Simulation summary

Formula	System	Method	Shortest Co–Al bond length between adsorbate and surface [Å]	Shortest N–Co bond length between adsorbate and surface [Å]	Intra-adsorbate Co–N bond length [Å]	d_max(C-N) within the adsorbate [Å]	Intra-adsorbate Co–C bond length [Å]	Internal C-C bond length of the adsorbate [Å]
Co(Me-amd)2 adsorbed on Al/Co-terminated CoAl(110)	Me-amd: N,N'-dimethylacetamidinate	rev-vdW-DF2	2.36	2.02	2.02	1.48	1.99	1.51